Formula & Space group & Method & Magnetic moment [μB/atom] \\
\hline
monoclinic BaSrV$_{3}$O$_{9}$ & Cc & r2SCAN & 0.07 \\